crystal	space group	system	functional	remark	result
PbAuNaTe2	P-1	Sr incorporated on the Pb sublattice, 1 in every 6 substituted	HSE06 hybrid DFT	doubtful: it includes the strain energy of another functional's geometry	energy of substitution -2.91 eV
Mo3NbSe6Te2	P1	-	rVV10	doubtful: it relaxed to a cell whose proportions differ from the given one's by over 8%	electronic DOS in a window of about ±0.4 eV centered on the Fermi energy 0.350 states/eV per atom
MgPdCuO4	Imma	neutral Mg-on-Pd antisite, 28-atom cell, from the pure elements	r2SCAN+D3(BJ)-ATM	-	ΔEf -4.19 eV
CuTi5Sb2	I4/mcm	-	HSE06 hybrid DFT	-	electronic DOS in a window of about ±0.4 eV centered on the Fermi energy 0.668 states/eV per atom